## monoclinic CuBS2 (10-1) (space group P21, no. 4), Cu termination above S, from the bulk band edges
hybrid DFT (HSE06) results
EA: 4.08 eV

## monoclinic Na2Ca3B5O18S2H2Cl (space group C2/c, no. 15), Va_Ca center, 4e (0, 0.39, 0.25)
r2SCAN with HSE06 band edges results
ZPL (e⁻ capture at q = -1): 4.88 eV
lattice reorganization energy λ (e⁻ capture, initial q = -1): 1.81 eV
mean energy of the phonons coupled to electron capture by a center of charge -1: 105 meV
lower bound to the Huang-Rhys S factor for electron capture at a centre in charge state -1: 17.1
classical energy barrier to non-radiative electron capture by the defect in charge state -1: 1.31 eV
PL peak position for radiative electron capture by the -1 charge state: 3.08 eV

## orthorhombic rubidium magnesium arsenide (Rb2Mg5As4) (space group Cmcm, no. 63), C_As center, Wyckoff position 8g (0.16, 0.75, 0.25)
r2SCAN+rVV10 with HSE06 band edges results
remark: further charges may be stable
emission linewidth at 300 K for electron capture by the 0 charge state: 0.35 eV

## Ag2CdGeTeSe3 (space group Cm), F on Se's site, site 2a at 0.85 0 0.71, in the growth that favours it most
r2SCAN+rVV10 with HSE06 band edges results
remark: further charges may be stable
defect formation energy ΔH_D,q (q = +1, E_F = E_V): 0.74 eV
defect formation energy ΔH_D,q (q = -1, E_F = E_V): 1.95 eV
defect formation energy ΔH_D,q (q = -2, E_F = E_V): 3.21 eV

## monoclinic cobalt tin bromide (CoSnBr6) (space group C2/c, no. 15)
r2SCAN+U+rVV10 results
monolayer electron affinity: 5.07 eV
single-layer total magnetization: 3 μB per formula unit
layer thickness between outermost atomic planes: 3.04 Å
relaxation strain of the exfoliated layer: 0.2 %
interlayer spacing in the crystal: 6.21 Å
distance of closest approach between atoms of different layers: 3.83 Å

## brannerite-type copper metavanadate (space group C2/m, no. 12), Va_V (q = 0) center, V-rich
DFT (r2SCAN) results
formation energy: 11.54 eV

## γ-NiZrH3, Va_H (q = 0) center, 8f position, fractional coordinates 0, 0.31, 0.5, hydrogen-rich environment
DFT (r2SCAN) results
formation energy before relaxation: 0.65 eV
Δμ_tot: 0.0 μB

## Cs3Tb2DyS6 (space group C2/m), Mg on Dy's site
r2SCAN+rVV10 with HSE06 band edges results
remark: further charges may be stable
non-4f unpaired-electron count for net charge +1: 0.00
non-4f unpaired-electron count for net charge 0: 1
non-4f unpaired-electron count for net charge -1: 0.00

## Cu2MgSiSeS3 (space group Cm), (11-2) surface, ending in Cu over S, from the bulk band edges
DFT (r2SCAN) results
EA: 3.29 eV

## cubic gallium arsenide, Va_As–H_i center
hybrid DFT (HSE06) results
remark: v_As–H_i can rearrange into a lower defect
net spin magnetic moment m_s at defect charge +2: 0 μB
net spin magnetic moment m_s at defect charge 0: 0 μB

## orthorhombic BiAgSCl2 (space group Cmcm, no. 63), F_S center, Δμ at the growth limit of lowest defect ΔH_f
r2SCAN with HSE06 band edges results
formation energy with the Fermi level at midgap: 0.73 eV

## monoclinic magnesium hexafluoroantimonate (space group C2, no. 5)
r2SCAN+rVV10 results
closest Sb–F contact distance: 1.85 Å
closest Mg–F contact distance: 2.00 Å